{"formula": "Hf-Os-Cu compound Hf3OsCu2", "sg": "P-3m1", "case": "(0001) face", "xc": "GGA-PBEsol", "surface energy γ [J/m^2]": 2.00}
{"formula": "TmNiGa4", "sg": "Cmcm", "xc": "r²SCAN", "incompressibility [GPa]": 102}
{"formula": "ruthenium boride (Ru2B3)", "sg": "P6_3/mmc", "case": "(20-25) face", "xc": "r²SCAN", "surface energy γ [J/m^2]": 2.92}
{"formula": "Fe3Ni6Zn", "sg": "P21/m", "xc": "r²SCAN", "cell volume per atom [A^3/atom]": 11.1}
{"formula": "K3Ca2TaO6", "sg": "C2/m", "xc": "r²SCAN", "magnetization M [μ_B/atom]": 0.00}
{"formula": "magnesium manganese niobium oxide (Mg2MnNb2O8)", "sg": "C2/c", "case": "(100) face", "xc": "RPBE", "DFT (RPBE) adsorption energy for C* [eV]": 4.92}
{"formula": "Hf5Sn2", "sg": "C2/m", "xc": "r²SCAN", "calculated energy gap [eV]": 0.00}
{"formula": "chalcopyrite copper aluminum telluride", "xc": "the study of doping limits (r2SCAN+rVV10, against HSE06's band edges)", "CBM energy minus n-type Fermi-level pinning energy [eV]": 1.44, "p-type doping limit relative to the valence band maximum [eV]": -0.33, "min(n-type doping limit below CBM, p-type doping limit above VBM) [eV]": -0.33}
{"formula": "barium strontium ruthenium oxide (Ba7SrRu16O48)", "sg": "P-31m", "xc": "HSE", "calculated energy gap [eV]": 2.30}
{"formula": "barium hafnium oxide (Ba4HfO6)", "sg": "R-3c", "case": "temperature: 300, carriers: electrons, doping: 19", "xc": "r²SCAN", "electron mobility μe at 300 K along the second-highest-mobility axis (AMSET) [cm²/Vs]": 2, "fraction of electron scattering due to polar phonons in the pure crystal at 300 K [%]": 100, "polar optical phonon scattering rate of electrons in the pure crystal at 300 K [per ps]": 214.9, "AMSET carrier mobility at an n-type doping level of 10¹⁹ cm⁻³ and T = 300 K [cm²/Vs]": 3, "electrical conductivity at an electron concentration of 10¹⁹ cm⁻³ and 300 K (AMSET) [S/cm]": 5, "AMSET power factor at 300 K and optimal electron doping along the most favourable axis [μW/(cm K²)]": 10.4}
{"formula": "V12RhGe3", "sg": "Pmmm", "xc": "r²SCAN", "density [g/cm³]": 7.29, "E_compound − E_competing phases [meV atom⁻¹]": 5, "E_coh per atom [eV atom⁻¹]": 4.95, "DOS at EF [per eV per atom]": 0.99}
{"formula": "(111) Cu16 Hg7 Ru1 S8 Si8 Te24 surface", "sg": "Cm", "xc": "r2SCAN+rVV10", "surface energy γ [J/m^2]": 0.48}
{"formula": "Ni5SiP", "sg": "P4/mmm", "xc": "r²SCAN", "incompressibility [GPa]": 224}
{"formula": "Ga1 P1 S1 Zn1", "sg": "R3m", "xc": "r²SCAN", "modulus of rigidity [GPa]": 47, "Young modulus [GPa]": 118}
{"formula": "AlGeTe3", "sg": "R-3", "xc": "HSE", "magnetization M [μ_B/atom]": 0.00}
{"formula": "Fe-Co compound Fe5Co4", "sg": "I4/mmm", "xc": "r²SCAN", "remark": "60% if the elements aren't told apart", "fractional area of the dominant set of symmetry-equivalent faces on the Wulff polyhedron [%]": 37}
{"formula": "Ta-Mn compound Ta5Mn3", "sg": "P4/mmm", "xc": "r²SCAN", "formation energy per atom [eV atom⁻¹]": -0.09}
{"formula": "Hg1 Mg1 S1 Se1", "sg": "R3m", "case": "point defect Cu_i", "xc": "the study of a defect (r2SCAN+rVV10, against HSE06's band edges)", "ΔHf of the defect at EF = E_VBM + Eg/2 in its most favorable growth limit [eV]": 0.53, "formation energy of the interstitial with the Fermi level at midgap, referenced to the pure element [eV]": 0.53}
{"formula": "cubic SrTiO3", "sg": "Pm-3m", "xc": "G0W0 with the Bethe-Salpeter equation (from r2SCAN)", "lowest direct exciton energy (G0W0+BSE) [eV]": 3.85, "calculated electron–hole binding energy counted in the optical gap E_opt [eV]": 0.23}
{"formula": "Co-Al compound CoAl4", "sg": "Imma", "xc": "r²SCAN", "charge-current spin polarization Pj (majority spin positive) [%]": 0.00, "smallest principal plasma frequency [eV]": 3.33, "maximum directional plasma frequency ωp,max [eV]": 5.41, "product of bulk resistivity and electron mean free path [10⁻¹⁶ Ω m²]": 17.2, "ρλ figure of merit along the optimum axis [10⁻¹⁶ Ω m²]": 11.3, "worst-axis ρλ product [10⁻¹⁶ Ω m²]": 28.1}
{"formula": "Ca-Ga-Al compound Ca8Ga2Al", "sg": "C2/m", "xc": "r2SCAN+rVV10", "density [g/cm³]": 2.38, "E_compound − E_competing phases [meV atom⁻¹]": 6, "E_coh per atom [eV atom⁻¹]": 2.79, "DOS at EF [per eV per atom]": 0.28}
{"formula": "La-Pd-Zn compound La3Pd4Zn4", "sg": "Immm", "case": "(121) face", "xc": "GGA-PBEsol", "surface energy γ [J/m^2]": 1.05}
{"formula": "SrPtTeO6", "sg": "P312", "xc": "HSE", "calculated minimum direct band gap [eV]": 4.15}
{"formula": "Fe-Co-Ga compound FeCo4Ga", "sg": "C2/m", "case": "(310) face", "xc": "r²SCAN", "surface energy γ [J/m^2]": 2.09}
{"formula": "lutetium manganese germanide (LuMn2Ge2)", "sg": "I4/mmm", "xc": "r²SCAN", "ΔE for the lowest-energy site swap of two unlike atoms [eV]": 2.25}
{"formula": "S5 Sc5 Se1", "sg": "C2/m", "xc": "r²SCAN", "crystal elongation from the Wulff construction": 1.02, "flatness of the equilibrium crystal habit": 1.156, "fractional area of the dominant set of symmetry-equivalent faces on the Wulff polyhedron [%]": 37, "mean specific surface energy of the Wulff polyhedron [J/m^2]": 0.58, "5 nm particle formation energy [eV atom⁻¹]": -2.019, "equilibrium morphology sphericity": 0.81}
{"formula": "Cd5 S4 Se1", "sg": "R3m", "xc": "HSE06 with spin-orbit coupling where it matters, at 300 K", "density of states effective mass of holes calculated with the HSE06 hybrid functional [mₑ]": 0.90}
{"formula": "Rh-Ir compound RhIr3", "sg": "P-6m2", "xc": "r²SCAN", "formation energy per atom [eV atom⁻¹]": 0.06}
{"formula": "As4 Sc5 Se1", "sg": "Immm", "xc": "r²SCAN", "modulus of rigidity [GPa]": 63, "Young modulus [GPa]": 154}
{"formula": "Sc-Mg compound ScMg3", "sg": "Pm-3m", "case": "(111) face", "xc": "r²SCAN", "electron work function [eV]": 3.72}
{"formula": "Sc-Ru-Rh compound Sc2RuRh", "sg": "Fm-3m", "case": "(331) face", "xc": "r2SCAN+rVV10", "electron work function [eV]": 3.89}
{"formula": "Sr3MgSi2O8 (tristrontium magnesium disilicate)", "sg": "C2/c", "xc": "r²SCAN", "formation energy per atom [eV atom⁻¹]": -3.26, "experiment": "Sr3MgSi2O8 (P21/c): formation enthalpy -1058.9 kcal/mol (298 K)"}